SevenNet-0 (machine-learned potential) gives B2 ruthenium aluminide [Pm-3m] (under biaxial strain of +2.4% in the (001) plane) an energy relative to the unstrained structure of 10.50 meV/atom and an average in-plane normal stress (+ tensile, − compressive) of 5.146 GPa.
PBEsol+D3(BJ) predicts that KLaS2 (potassium lanthanum sulfide) [R-3m] (+4.5% (0001) biaxial strain, out-of-plane dimension fixed) has an energy relative to the unstrained structure of 36.12 meV/atom and an average in-plane normal stress (+ tensile, − compressive) of 4.596 GPa.
rigid-ion Morse (force field) gives MgZnO2 [R3m] (uniaxially strained by +1.5% along [11-20]) an energy relative to the unstrained structure of 0.690 meV/atom and a uniaxial stress σ (positive in tension) of 1.209 GPa.
GGA-PBEsol predicts that NaCl (sodium chloride) (under biaxial strain of +0.75% in the (001) plane) has an energy relative to the unstrained structure of 0.118 meV/atom and an average in-plane normal stress (+ tensile, − compressive) of 0.457 GPa.
r²SCAN gives vacancy-ordered double perovskite Cs2SnCl6 [Fm-3m] (-0.5% biaxial strain in the (001) plane) an energy relative to the unstrained structure of 0.200 meV/atom and an average in-plane normal stress (+ tensile, − compressive) of -0.101 GPa.
GGA-PBEsol predicts that B1 sodium bromide (under biaxial strain of +3% in the (111) plane) has an energy relative to the unstrained structure of 3.948 meV/atom and an average in-plane normal stress (+ tensile, − compressive) of 0.960 GPa.
SevenNet-0 (machine-learned potential) gives BeZnS2 [P3m1] (-1% uniaxial strain along [0001]) an energy relative to the unstrained structure of 0.716 meV/atom and a uniaxial stress σ (positive in tension) of -1.326 GPa.
GGA-PBE predicts that AlAs (aluminum arsenide) (uniaxially strained by +0.75% along [111]) has an energy relative to the unstrained structure of 0.506 meV/atom and a uniaxial stress σ (positive in tension) of 0.921 GPa.